Calculated properties

Q: What does PBE0-D3(BJ) on r2SCAN+rVV10 geometries give for the reaction Ta-O + H2S → Ta-SH + H-O of one molecule with one Ta-O bond in amorphous Ta2O5 (at one 2.01 Å bond picked for a low transition state, with the attacked Ta bonded to 5 O, and the leaving O to 3 Ta at angles of 100° and 141° to the bond) (remark: a learned potential made the glass; the attacked bond doesn't fully break; the product is barely a minimum)?
A: The computed Eg(Γ) at the transition state is 4.45 eV and the computed product-state energy gap of the cell at the Gamma point is 4.29 eV.

Task: estimate the RPBE//rev-vdW-DF2 result for the step SiH3Cl* → SiH3* + Cl* on Si-precovered CsCl-type RuSi(110) (Ru/Si termination, 14.4 Si nm⁻²) (0.97 nm² cell) (remark: it binds differently on the clean surface).
Answer: ΔEa,app (covered − clean), with gas-phase reference states 1.12 eV

Task: estimate the G0W0@ωB97X-D3(BJ)//ωB97X-D3(BJ) result for gaseous Hf(EtCp)(NMe2)3 (name: tris(dimethylamido)(ethylcyclopentadienyl)hafnium) (remark: not checked against measurements).
Answer: negative of the energy of occupied level 19 relative to vacuum, counted from the highest, degenerate levels grouped 17.6 eV, negative of the energy of occupied level 20 relative to vacuum, counted from the highest, degenerate levels grouped 18.0 eV, negative of the energy of occupied level 21 relative to vacuum, counted from the highest, degenerate levels grouped 19.4 eV, negative of the energy of occupied level 22 relative to vacuum, counted from the highest, degenerate levels grouped 20.3 eV, negative of the energy of occupied level 23 relative to vacuum, counted from the highest, degenerate levels grouped 22.3 eV and negative of the energy of occupied level 24 relative to vacuum, counted from the highest, degenerate levels grouped 24.5 eV

Task: estimate the DD-PBE0 on HSE06 geometries result for Mo in an interstitial position (Mo(i)) in gallium nitride (charge +2, spin 1, about Cs symmetry, nucleus: Ga with 3 N at 1.81 to 2.07 Å, 1 Mo at 2.31 Å and 1 Ga at 2.73 Å, 2.31 Å from the atom with the most spin) (remark: the isotropic part lacks core polarization).
Answer: gallium-69 contact hyperfine constant -109 MHz and ⁶⁹Ga anisotropic hyperfine parameter b (A∥ = a + 2b) -1.35 MHz

Q: What does rev-vdW-DF2//r2SCAN+rVV10 give for the reaction Hf(OCH3)3* + F* → HfF(OCH3)3(g) at the added Hf atom (originally bonded to 6 F) on HfF4(100) plus one HfF4 unit (1.52 nm² cell) (remark: not checked against measurements)?
A: The energy change on desorption of the etch product is 2.37 eV.

Task: estimate the r2SCAN+rVV10 result for the etch step (*N)2SiF2 + HF(g) + HF(g) → (*N)SiF3 + *NH + HF(g) (HF breaking the Si-N back bond, with a second HF as the proton's relay; once the site has reacted with 1 HF; the site also has a dative bond to *NH2) on β-Si3N4(0001) with 6.0 F and 6.0 NH per nm² (1.50 nm² cell) (remark: one edge is a state of the slab's back).
Answer: computed Eg of the thin slab before reaction, surface states included 4.57 eV

Task: estimate the DFT-HSE06 result for Fe incorporated on the Ge sublattice (Fe(Ge)) in argutite (germanium dioxide) (charge -1, spin 5/2, about D2h symmetry, nucleus: O with 2 Ge at 1.84 to 1.85 Å and 1 Fe at 1.96 Å, 1.96 Å from the atom with the most spin, mean of 4 alike).
Answer: a_iso(¹⁷O) -13.3 MHz, ¹⁷O anisotropic hfi parameter (A∥ − a)/2 -2.54 MHz, net unpaired spin inside the atomic Voronoi polyhedron 0.108 electrons, integrated s spin density inside the atomic PAW sphere 0.008 electrons and p-orbital spin population in the atom's PAW sphere 0.083 electrons

Q: What does r2SCAN+rVV10 on rev-vdW-DF2 geometries give for an ordered monolayer of the phosphonic acid C8H19O3P (R-PO(OH)2 → RPO3H* + ½ H2, R = octyl) on pristine Pd(111) (5.09 molecules per nm², 1 per cell) (remark: not checked against measurements; r2SCAN+rVV10's magnetism here may be an artefact)?
A: The ΔE_rxn per molecule (vs uncoated surface + gas, negative if favourable) is -1.70 eV and the surface work function prior to functionalisation is 5.34 eV.